crystal; space group; case; method; ionisation energy [eV]
Zr3Se4Te2; -; S substituting for Te in a sheet, 10% S; HSE; 5.5
BaMoO4; P21/m, No. 11; (001) face, film 14.9 angstroms in thickness; BLYP; 5.0
Sc2MoO6; P42/mnm; (001) surface, 18.5 Å film; HISS; 5.7
Cs5F4H; I4/m, No. 87; (110) face, film 13.4 angstroms in thickness; PBEsol+D3(BJ); 2.9